Computed values

gas-phase reaction SiI3N(C(CH3)(NCH3))(CH3) → SiI2N(C(CH3)(NCH3))(CH3) + I by r2SCAN-D4//PBE0-D3(BJ) → enthalpy of reaction at 298 K 253.1 kJ/mol
ligand redistribution SiH2I2(g) + SiH2Cl2(g) → SiHClI2(g) + SiH3Cl(g) by r2SCAN-D4//ωB97X-D3(BJ) (remark: not checked against measurements) → ΔH_rxn at 298 K 6.2 kJ/mol
the gas-phase protolysis MoO2F2 + N2H4 → MoO2(NH2NH)F + HF by CCSD(T)//ωB97X-D3(BJ) (remark: the same calculation in ωB97M-V missed its lab check on transition metals' reaction enthalpies) → ΔH_rxn at 298 K 8.0 kJ/mol
gas-phase reaction Rh(acac)(cod) → Rh(acac) + cod, acac: acetylacetonate, cod: 1,5-cyclooctadiene by PBE0-D3(BJ) (remark: not checked against measurements; a ground state's spin is unsure) → enthalpy of reaction at 298 K 370.4 kJ/mol, reaction entropy change, ΔSr, at 298 K and 1 bar 214 J/(mol K)